Simulation summary

Crystal & Space group & System & measured & Method & Remark & Result \\
\hline
beta1-trinickel silicide(111) & - & t_film = 10.1 Å & - & DFT (PBE) & - & density of states within about 0.2 eV of the Fermi energy 0.956 states/eV per atom \\
D03 Fe3Ga & Fm-3m & - & ordered moment 2.18 μB (for Fe, 298 K, site D) & DFT-LDA & - & density of states within about 0.2 eV of the Fermi energy 0.900 states/eV per atom; Fermi-surface average of vF 2.303 10⁵ m/s; spin polarization around the Fermi energy -29.19 %; largest single-site spin moment (m_max) 2.313 μB \\
Ti4Al2CN & P-3m1 & (11-20) surface, 7.6 Å film & - & DFT (PBE) & - & density of states within about 0.2 eV of the Fermi energy 0.749 states/eV per atom \\
CoNiSi4 & - & (11-20) film, about 9 Å thick ({110} on the underlying cubic axes), with Ru for the outermost Co & - & DFT (PBEsol) & - & density of states within about 0.2 eV of the Fermi energy 0.380 states/eV per atom \\
BaSi2 & P6/mmm & - & - & DFT (PBE) & - & density of states within about 0.2 eV of the Fermi energy 0.563 states/eV per atom; Fermi-surface average of vF 5.725 10⁵ m/s \\
NiH & - & (001) film, about 7 Å thick, with V for the outermost Ni & - & AM05 & - & density of states within about 0.2 eV of the Fermi energy 0.686 states/eV per atom \\
Fe3Co2 & R-3m & (0001) surface, 12.3 Å film & - & DFT (PBE) & - & density of states within about 0.2 eV of the Fermi energy 0.807 states/eV per atom; spin polarization around the Fermi energy -60.09 %; largest single-site spin moment (m_max) 2.659 μB \\
CuSnO2 & P4mm, No. 99 & freestanding sheet, 1L & - & DFT (PBE) & doubtful & density of states within about 0.2 eV of the Fermi energy 0.281 states/eV per atom \\
FeNiB2 & P21/m, No. 11 & - & - & PW91 & - & density of states within about 0.2 eV of the Fermi energy 0.388 states/eV per atom \\
Ti2PtNiSi2(100) & Pmn21, No. 31 & t_film = 5.6 Å & - & DFT (PBEsol) & - & density of states within about 0.2 eV of the Fermi energy 0.997 states/eV per atom \\
calcium copper oxychloride (Ca2CuO2Cl2) & I4/mmm, No. 139 & (100) surface plane, t_film = 5.7 Å & - & r2SCAN meta-GGA & doubtful & density of states within about 0.2 eV of the Fermi energy 0.236 states/eV per atom \\
dirhodium phosphide (Rh2P) & Fm-3m, No. 225 & (111) surface plane, t_film = 19.0 Å & - & DFT (PBEsol) & - & density of states within about 0.2 eV of the Fermi energy 0.341 states/eV per atom \\
L12 Au3Li(111) & - & t_film = 9.2 Å & - & PW91 & doubtful & density of states within about 0.2 eV of the Fermi energy 0.271 states/eV per atom \\
silver indium selenide (AgInSe2) & P4/nmm, No. 129 & - & - & DFT (PBEsol) & - & density of states within about 0.2 eV of the Fermi energy 0.288 states/eV per atom \\
Ru2Ir & - & (0001) surface slab, film thickness ~13 Å, {111}-oriented with respect to the parent cubic axes, Ag in place of the outermost Ru & - & RPBE & - & density of states within about 0.2 eV of the Fermi energy 0.765 states/eV per atom \\
Nb3B2 & P4/mbm, No. 127 & - & - & DFT (PBE) & - & density of states within about 0.2 eV of the Fermi energy 0.293 states/eV per atom \\